{"formula": "MnP-type IrSi", "sg": "Pnma", "xc": "r2SCAN", "longest distance from Ir to its first shell of neighbours [Å]": 2.555}
{"formula": "IrF₄ (iridium fluoride)", "sg": "Fdd2", "case": "under an applied pressure of 5 GPa", "xc": "r2SCAN", "longest distance from Ir to its first shell of neighbours [Å]": 1.992, "change in volume [%]": -8.684}